First-principles data

formula & space group & case & theory & remark & result \\
\hline
gas-phase reaction GaMe2(OiPr) + HF → GaMeF(OiPr) + CH4 & - & - & CCSD(T)//PBE0-D3(BJ) & - & reaction enthalpy at 298 K -101.7 kJ/mol \\
non-crystalline In-Zn oxide of metal composition In:Zn = 1:2 & - & Zn atom (bonded to 5 O; 3.78 Å from the defect) at an O vacancy (charge +2; the missing O was bonded to 3 In and 2 Zn; nearest metals Zn at 2.2 Å, In at 2.4 Å, In at 2.4 Å, Zn at 2.4 Å and In at 2.6 Å) & DFT (r2SCAN) & not checked against measurements; a learned potential made the glass; without the cell's charged background, about 0.2 eV higher per unit of positive charge; with the core hole its sign may differ & initial-state Zn 1s binding-energy shift (relative to its element's mean in the defect-free film) -0.07 eV; initial-state Zn 1s binding-energy shift (relative to the same atom without the defect) 0.35 eV \\
Cl–Cl pair (neutral atoms, isolated) & - & ΔE = E_pair − ΣE_atom, lowest electronic state identified & scalar-relativistic MP2 & not checked against measurements; less sure, as one determinant describes the pair poorly & interaction energy (0.15 Å apart) 10258.4 eV; interaction energy (0.2 Å apart) 5892.0 eV; interaction energy (0.25 Å apart) 3727.0 eV; interaction energy (0.3 Å apart) 2566.0 eV \\
one Co atom on free-standing graphene with a six-atom hole (one ring) whose 6 rim atoms are replaced by O & - & - & RPBE on r²SCAN+rVV10 geometries & not checked against measurements; assumes that the spin changes freely & barrier to pass through the sheet from where it lands 1.08 eV \\
sapphire (aluminium oxide) & - & sodium at the aluminum position (Na_Al), charge -2, atom: Al with 6 O at 1.89 to 1.93 Å, 2.7 Å from the defect & HSE06 ΔSCF on r²SCAN geometries & such values missed their lab check, which had only other elements & core-level Al 2p binding-energy shift (relative to the perfect crystal) -1.14 eV \\
monoclinic (P21/c) HfO2 with La on 3.12% and Al on 3.12% of cation sites and compensating vacancies on 1.56% of O sites & - & 0 GPa, Hf30LaAlO63 quasirandom supercell, single configuration & r²SCAN+rVV10 & - & density 9.861 g/cm³; effective polar phonon frequency 334 cm-1 \\
zinc-blende indium(III) phosphide & F-43m, no. 216 & bismuth at the phosphorus position (Bi_P), charge-neutral & hybrid DFT (HSE06) & - & distance from Bi to In (the 4 nearest In) 2.78 Å; stretching force constant between Bi and In (the 4 nearest In) 6.4 eV/Å² \\
β-Si3N4(0001) with 6.0 NH2/nm² and 6.0 NH/nm² & - & band of the symmetric N-C stretch of CH3 bonded to N (mixed with the rock of CH3 bonded to N; one mode per cell) at the reacting site after the step N-H* + SiMe3(NMe2) → N-SiMe2(NMe2)* + CH4, in-plane cell area of 1.5 nm² & DFT (PBEsol) & not checked against measurements; the product may have lower forms; rough, from few k-points & infrared intensity (per cell, summed over both in-plane directions) 120 km/mol \\